First-principles data

We ran GGA-PBEsol on substitutional Sn on Al sites at the θ-CuAl2 (112)[1-10] symmetric tilt boundary (1.21 solute atoms/nm²) (remark: not checked against measurements; may include another fault beside the boundary; a lower structure may exist) and found that its segregation energy from the same sort of site in bulk CuAl2 (negative if bound) (most stable site) is -0.22 eV.